First-principles data

Task: estimate the r2SCAN-D4/SMD//B3LYP-D4 result for the aqueous cleavage of the Si-O bond of Si(OH)3-OB(OH)3⁻ (a cluster model of borosilicate glass) by HF with HCl (associative route in 1 M pre-associated etchant with 3 extra explicit solvent waters) (remark: this method missed its lab check).
Answer: Gibbs free energy of the reactant complex relative to the separated reactants at 25 °C -34.1 kJ/mol, Gibbs free energy change at 25 °C from the separated reactants to transition state 1 (Si-F bond-forming step) 10.9 kJ/mol, Gibbs free energy of the first intermediate (adduct) relative to the separated reactants at 25 °C -8.6 kJ/mol, ΔG of the second intermediate vs. separated reactants (adduct, 25 °C) -19.5 kJ/mol, G_rel of the 3rd TS (H transfer, T = 25 °C, zero at separated reactants) 0.1 kJ/mol and ΔG(separated reactants → adduct IM3) at 25 °C -10.7 kJ/mol

Q: What does HSE06 give for O interstitial near the amorphous HfO2/amorphous InGaZn4O7 interface (0.1 Å into the amorphous InGaZn4O7 from interface 2, bonded to 2 O at charge +2, bonded to 1 Ga + 1 Hf + 1 Zn at charge -2, Fermi level at the VBM of amorphous InGaZn4O7, against O2 molecules) (remark: one site in one model; not checked against measurements)?
A: The formation energy (q = +2) is -1.38 eV, the formation energy (q = +1) is -0.98 eV, the formation energy (q = 0) is 0.74 eV and the formation energy (q = -1) is 3.06 eV.

Q: What does r2SCAN+rVV10 give for a top Hf atom (originally bonded to 6 F) carrying 3 acnac (the surface has 3 F fewer; acnac = 4-iminopent-2-en-2-olate) on HfF4 (100) (in-plane supercell area: 1.52 nm2) (remark: a state may be metastable)?
A: The Bader net atomic charge (NAC) of Hf is 2.79 e, the summed ligand Bader charge is -1.67 e, the Δz(Hf), outward positive is 0.69 Å, the d_min(Hf–surface) is 2.08 Å and the number of surface atoms still bonded to the Hf atom is 3.

Q: What does r2SCAN on r2SCAN+rVV10 geometries give for an I atom (in I3Si; bonded to Si; one of 3 alike) of reacted SiI4 (split into I3Si (on O) and I (on Hf)) on amorphous HfO2 with 6.7 OH groups/nm² (adsorbate coverage of 0.84 per nm²) (remark: one small patch, and a learned potential made the glass; other products may be lower)?
A: The Q_Bader of I (ground state) is -0.49 e, the I Bader charge (core-hole state, incl. hole charge) is 0.07 e, the screening electrons gained by the adsorbate with the core hole (Bader count, which overstates charge transfer) is 0.15 and the range of initial-state I 3d5/2 core-level shifts among like atoms (max − min) is 0.16 eV.

Task: estimate the r2SCAN result for wurtzite AlN with 8.33% Be and 8.33% Zr on the cation sublattice (fully relaxed, one Al40Be4Zr4N48 SQS, lowest unconstrained polarization switching pathway found for 48 f.u.) (remark: not checked against measurements).
Answer: ferroelectric switching barrier 72.2 meV per formula unit

Q: What does r2SCAN ΔSCF give for a metal with a share of the trapped electrons at an O vacancy holding one H (charge -1; with two electrons trapped on metals) in amorphous In-Ga-Zn-O (In:Ga:Zn = 1:1:4) (remark: not checked against measurements; a learned potential made the glass; some sites may ionize in a larger cell; some sites include a lasting rearrangement of the glass; most sites are probably less stable than at charge +1)?
A: The 1σ scatter in ΔE_B(Ga 2p) over 7 sites where the atom is Ga is 0.45 eV.

Q: What does r2SCAN give for B at the (20-21)[1-210] symmetric tilt grain boundary in hcp Ru (1.39 solute atoms per nm²) (remark: this method missed its lab check)?
A: The strongest-binding-site segregation energy, relative to the most stable site in bulk Ru (negative if bound) is -1.56 eV.

Q: What does RPBE give for TiSi2 (P6222) (C40 structure, in tension along [0001], other stresses relaxed) (remark: past the first instability in r2SCAN)?
A: The tensile stress (true) at 12.5% extension is 28.5 GPa, the tensile stress (true) at 15% extension is 30.6 GPa, the tensile stress (true) at 17.5% extension is 31.7 GPa, the tensile stress (true) at 20% extension is 31.9 GPa, the tensile stress (true) at 22.5% extension is 31.4 GPa and the tensile stress (true) at 25% extension is 30.0 GPa.

Q: What does r2SCAN+rVV10 give for the etch step (*Ge)2(*GeH)Ge(OH) + HCl(g) → (*Ge)2(*GeH)GeCl + H2O(g) (HCl replacing OH) on Ge(100)-(2×1), with one OH and one H on each dimer, and every OH on the same side of the row (at the Ge that starts bonded to O at 1.80, Ge at 2.44, Ge at 2.45 and Ge at 2.52 Å, whose 1.80 Å bond breaks, 1.28 nm² cell) (remark: a proton is already shared or passed in the adsorbed state; the saddle covers only a later part of the step)?
A: The ΔE_ZPE, adsorbed reactant to TS is 0.02 eV.

Q: What does HSE06 give for a Mo substitutional on Ti in tetragonal SrTiO3 (No. 140) (net spin moment: 1 μB for charge +1, 2 μB for charge 0) (remark: the carrier changes its orbital on the way; depends on the cell's size; may include a distortion of the host itself; from an extrapolated curve; such barriers missed their lab check, and real ones can be far lower)?
A: The classical thermal barrier for hole capture from the 1D configuration-coordinate model, starting charge state 0 is 1.01 eV.

Q: What does CCSD(T)//ωB97X-D3(BJ) give for gaseous Co(allyl)(CO)2 (name: (allyl)dicarbonylcobalt) (remark: not checked against measurements)?
A: The vertical electron affinity (VEA) is 0.07 eV.

Task: estimate the HSE06 result for a Pd substitutional on Si in beta-Si3N4 (charge +1, spin 1/2, about Cs symmetry, nucleus: N with 3 Si at 1.71 to 1.73 Å, 4.39 Å from the atom with the most spin).
Answer: ¹⁴N isotropic hyperfine coupling constant 4.58 MHz, ¹⁴N anisotropic hyperfine constant b (A∥ = a + 2b) 1.83 MHz, ¹⁴N nuclear quadrupole coupling constant -2.00 MHz, η_Q 0.19, Voronoi spin population of the atom 0.032 electrons and site-projected net spin of s character (PAW sphere) 0.002 electrons

Task: estimate the r2SCAN on HSE06 geometries result for a complex of a P substitutional on Si and a P substitutional on Si in zircon-type HfSiO4 (charge -1, spin 1/2, about C1 symmetry, nucleus: P with 3 O at 1.55 to 1.58 Å and 1 P at 2.23 Å, part of the defect, 2.23 Å from the atom with the most spin) (remark: this charge is never the stable one; the isotropic part lacks core polarization).
Answer: isotropic ³¹P hyperfine coupling constant 568 MHz and ³¹P dipolar HFC A_dip (A∥ = A_iso + 2A_dip) 27.3 MHz

Q: What does HISS give for a Ga dangling bond back-bonded to three N atoms near the interface of SiO2 on the polar faces of GaN (0.7 Å into the GaN from interface 1, the Ga face, (0001), of GaN against SiO2, total charge 0, reaction: among the atoms of Ga• + H2S, a step that breaks Ga-O, Ga-O and S-H and forms Ga-H and Ga-S) (remark: one path at one site in one model; a more direct path may be much lower; the top is that of the reactants' approach, before the bond breaks; more than one step, with one saddle converged; not checked against measurements)?
A: The E_TS relative to neutral DB + H2S(g) is 1.42 eV.

Q: What does RPBE//r2SCAN+rVV10 give for the removal of one surface atom as W(g) on I adsorbed on clean W(110), coverage 1.2 nm⁻² (in-plane supercell area: 0.85 nm2) (remark: not checked against measurements; an upper bound)?
A: The E_removal (easiest site found, any ligands from the surface) is 8.97 eV.

Q: What does DD-r2SCAN give for interstitial W in alpha-Al2O3 (R-3c) (net spin 0 μB at charge +6 and 1 μB at charge +5, in a metastable form at charge +5) (remark: the same atoms are lower as another defect; one charge is never the lowest (negative U); an unsure charge correction; such barriers missed their lab check, and real ones can be far lower)?
A: The classical thermal barrier for hole capture from the 1D configuration-coordinate model, starting charge state +5 is 0.01 eV and the Marcus hole-capture barrier, q = +5 is 0.01 eV.

Task: estimate the r2SCAN ΔSCF result for a Ga atom (neighbours O at 1.85, 1.87, 2.03 and 2.08 Å; H at 1.80 Å; nearest metal In at 3.20 Å; 1.8 Å from the defect) at an O vacancy holding one H (charge -1; as H on metal; the missing O was bonded to 2 In and 1 Ga; nearest metals Ga at 1.9 Å, In at 2.2 Å, In at 2.3 Å, In at 3.0 Å and In at 3.6 Å) in amorphous In-Ga-O with In:Ga = 2:1 (remark: not checked against measurements; a learned potential made the glass; it may ionize in a larger cell; metals trap two of the electrons, and in HSE06 such forms are almost never as stable as charge +1; includes a lasting rearrangement of the glass; without the cell's charged background, about 0.2 eV higher per unit of positive charge).
Answer: Ga 2p core-level binding energy shift relative to the Ga average in the defect-free film 0.48 eV

Q: What does DD-r2SCAN give for a complex of an O vacancy defect and a C substitutional on O in beta-Ga2O3 (4-fold Ga-coordinated O site (mean distance 2.01 Å) and 3-fold Ga-coordinated O site (mean distance 1.87 Å), total magnetic moment 0 μB for q = +2 and 1 μB for q = +1, metastable configuration for q = +1) (remark: one charge is never the lowest (negative U))?
A: The (+/2+) charge transition level above the VBM is 4.20 eV and the (+/2+) charge transition level below the CBM is 1.34 eV.

Task: estimate the r2SCAN result for a Ni substitutional on Mg in MgO (No. 225) (most stable configuration of each charge state) (remark: the supercell may bias an open shell's anisotropy; not checked against measurements).
Answer: slope of the defect formation energy versus biaxial strain in the (001) plane (tensile positive) for charge state 0 10 meV/% and slope of defect formation energy vs. axial tensile strain, uniaxial stress in the [110] direction, q = 0 5 meV/%

Task: estimate the r2SCAN+rVV10 result for the ligand transfer F* + B(NMe2)3 → NMe2* + BF(NMe2)2, which hands NMe2 to a top Zn atom (originally bonded to 4 F and 1 O) on fluorinated wurtzite ZnO(10-10), with 11.9 F per nm² (1.34 nm² cell) (remark: not checked against measurements; other bonds change too; the product has a lower form; the surface is metastable, as it has a lower form).
Answer: E_rxn, isolated reactants to isolated products 0.08 eV and product desorption energy 1.21 eV

Task: estimate the rev-vdW-DF2 result for Al(C2H5)3 on RuAl(100), Al termination, precovered with 3.1 (Cp) per nm² (periodic surface cell of 1.61 square nanometres) (remark: this method missed its lab check on clean surfaces).
Answer: adsorption energy, with more negative values meaning stronger binding -0.86 eV

Task: estimate the r2SCAN result for vanadium diffusion by exchange with a vacancy in RuSi (No. 221) (replacing ruthenium, with a ruthenium-site vacancy as its partner) (remark: this method missed its lab check; an upper bound).
Answer: extrinsic diffusion activation energy (fixed vacancy concentration) 3.53 eV

Q: What does HSE06 give for (CO)_S defect in isolated 1L 1T-HfS2 (remark: the same atoms are lower as another defect; a lower bound, as the guest's own compounds aren't counted; not checked against measurements)?
A: The formation energy of the defect in its neutral state, Hf-rich, with C from graphite and O from O2 gas is -0.91 eV and the formation energy of the defect in its neutral state, S-rich, with C from graphite and O from O2 gas is 1.75 eV.

Q: What does r2SCAN give for C on Si's site next to C on Si's site in 3C-SiC (F-43m) (3C polytype, charge +2, Cs symmetry, local vibrational mode: the 6th highest of 6, mostly of atoms other than the defect's C and C, in a phonon gap) (remark: its lab check passed, but had no case like this; the structure may be metastable in r2SCAN)?
A: The harmonic vibrational wavenumber is 682 1/cm.